1. Cu<sub>2</sub>O(100) surface bearing 5.6 bridging OH groups per nm², representing the native oxide of copper, reaction Ru(EtCp)2 → C14H17Ru* + H* (by C-H scission; Ru(EtCp)2 = bis(ethylcyclopentadienyl)ruthenium) at a full inhibitor layer of acetic acid (bound by AcOH + OH* → C2H3O2* + H2O; 5.6 per nm²), 1.43 nm² cell: r2SCAN+rVV10 (remark: not checked against measurements; a higher saddle may lie on the way; other bonds change too) E<sub>TS</sub> relative to the separated reactants 2.11 eV, activation barrier relative to the adsorbed state 2.75 eV, ΔE<sub>TS</sub>, inhibited minus uninhibited surface, each at its best site 1.60 eV
2. polar orthorhombic (Pca21) Hf0.5Zr0.5O2 with Al on 6.25% of the cation sites, Ce on 3.12% of the cation sites and compensating vacancies on 1.56% of the O sites, stress-free, one quasi-random Zr15Hf14Al2CeO63 cell: PBEsol (remark: not checked against measurements) cell parameter a 5.240 Å, lattice constant b 5.029 Å, unit-cell edge c 5.044 Å
3. aqueous [TiO(C3H2O4)(OH)2]²⁻, distorted square pyramidal, singlet, ligand bound by 2 carboxyl O; ligand, in any protonation state: malonate: B3LYP-D4/C-PCM with no outer waters internuclear distance between the most positively charged H and the O bonded to it 0.969 Å, ZPE correction 215.7 kJ mol⁻¹, CN(Ti) 5
4. substitutional fluorine impurity (F_O) in an amorphous oxide of In and Ga in the atomic ratio 1:2, mean over sites: r²SCAN (remark: a learned potential made the glass; not checked against measurements; some sites trap no further electrons; some of its traps are shallow in r2SCAN, and may ionise in a larger cell) (+/-) charge transition level below the CBM -0.72 eV
5. bare Cu(111), trihydrido(trimethylamine)aluminium adsorbed, 0.88 nm² cell: optB88-vdW//r2SCAN+rVV10 (remark: not checked against measurements) non-dissociative adsorption energy (negative if bound) -1.42 eV
6. CHCHCHCHC* → CHCHCHC* + CH* on Si-terminated C54-TiSi<sub>2</sub>(111): r2SCAN+rVV10//rev-vdW-DF2 (remark: the same calculation in rev-vdW-DF2 missed its lab check; the surface itself rearranges) activation barrier relative to the adsorbed reactant 1.30 eV
7. (100) silicon with a 2×1 dimer reconstruction and every dimer atom singly H-terminated, etch step (*Si)2(*SiH)CH + HCl(g) → (*Si)2CH2 + *SiHCl (HCl breaking the C-Si dimer bond; C in place of the reacting Si atom), 1.18 nm² cell: r2SCAN+rVV10 Δμ<sub>z</sub> per cell (TS − initial surface, z pointing out of the surface) -0.45 e Å, q<sub>Hirshfeld</sub>(reacting C, TS) -0.21 e, q<sub>Hirshfeld</sub>(reacting Si, TS) 0.22 e, q<sub>Hirshfeld</sub>(reacting Cl, TS) -0.25 e, q<sub>Hirshfeld</sub>(reacting H, TS) 0.02 e, shift in the cell's outward dipole moment in the adsorbed-product state, referenced to the surface before the step -0.11 e Å
8. a-SiO<sub>2</sub> with a surface OH coverage of 4.1 per nm², reaction O-H* + RuCp2 → O-Ru(C5H5)* + CpH (RuCp2 = bis(cyclopentadienyl)ruthenium) at a full inhibitor layer of acetic acid (bound by AcOH + OH* → C2H3O2* + H2O; 3.4 per nm²), 1.45 nm² cell: ωB97M-V//r2SCAN+rVV10 (remark: not checked against measurements; one patch of a glass that a learned potential made; the separated products may be too high; the slab has a lower form) E(separated products) − E(separated reactants) 2.17 eV
9. clean AlN(10-10) surface with an adsorbed Ru_4 cluster, lowest flat-lying form: r2SCAN+rVV10 shortest Ru-Ru internuclear distance in the cluster 2.26 Å, distance to the nearest surface N atom 1.99 Å, Bader net charge on the supported cluster (positive = electron-deficient) -0.38 e, net Hirshfeld spin moment of the cluster 0.1 Bohr magnetons, adhesion energy relative to the free cluster frozen in its supported geometry (positive = bound) 7.17 eV
10. reaction Ni(EtCp)2* + O* → Ni(cyclo[C(CHCH3)CHCHCHCH])(EtCp)* + OH* on Ni(111): r2SCAN+rVV10//rev-vdW-DF2 (remark: the same calculation in rev-vdW-DF2 missed its lab check; the barrier may be too low, as DFT didn't follow the whole path) activation barrier from reactants adsorbed at infinite separation 0.82 eV
11. the aqueous equilibrium [In(C2H7NO)(H2O)4]³⁺ + C2H7NO ⇌ [In(C2H7NO)2(H2O)2]³⁺ + 2 H2O, ligand, in any protonation state: ethanolamine: ωB97M-V/SMD//B3LYP-D4 with 12 explicit outer waters (remark: this method missed its lab check; the method's mean absolute error on like measurements is 1.8 log units; a structure keeps a stray imaginary mode) log10 K<sub>assoc</sub> at T = 25 °C 3.4, standard Gibbs free energy of reaction at 25 °C -19.4 kJ mol⁻¹
12. GaAs (F-43m), ordered alloy with Zn on 1 of 8 Ga sites, neutral Ga7ZnAs8 cell of symmetry F-43m, in tension along [111], other stresses relaxed: r²SCAN dilatation at 1% applied strain in tension 0.5 %, dilatation at 2.5% applied strain in tension 1.4 %, dilatation at 5% applied strain in tension 2.8 %, dilatation at 7.5% applied strain in tension 4.4 %, dilatation at 10% applied strain in tension 6.3 %, dilatation at 12.5% applied strain in tension 8.3 %
13. Nd-for-Al substitution at the (10-10) 180° domain wall of wurtzite-structure AlN, the zigzag inversion boundary IDB*, charge 0, one defect per 93 Å² of wall: LDA on r2SCAN+rVV10 geometries (remark: not checked against measurements) defect–wall interaction energy, with attraction counted as positive 0.036 eV, magnitude of the defect energy difference between the two domains 0.000 eV
14. Si<sub>4</sub>O<sub>5</sub>N<sub>2</sub>/Si(001), Si dangling bond (backed by three Si, a model of the Pb1 centre) with added H near the interface, 1.1 Å into the Si from interface 2: HSE06 (remark: one site in one model; shallow levels aren't counted; a lower structure may be missing) charge state stable for all Fermi levels in the Si band gap 0.00 e
15. a free-standing (001) film of 6 cation layers cut from polar orthorhombic (Pca21) Hf0.5Zr0.5O2, polar axis c, Hf and Zr in alternate planes, 1×2 cell, with 1 × (OH⁻ added on the positive face and H⁺ added on the negative face) per 53 Å² cell: r2SCAN+rVV10 (remark: not checked against measurements) polar displacement at the film centre normalised to bulk, projected on the bulk polarisation direction 58 %, magnitude of the cation off-centring relative to the anions, parallel to the surface, at the centre of the film 0.013 Å, surface-normal component of the polar displacement at mid-thickness (cations vs. anions, toward the positive face) 0.169 Å
16. the gas-phase dissociation RuS2 → RuS + S: CCSD(T)//ωB97X-D3(BJ) (remark: not checked against measurements; some of this molecule's thresholds have a large triples correction; a ground state's spin is unsure) 0 K bond dissociation energy 3.85 eV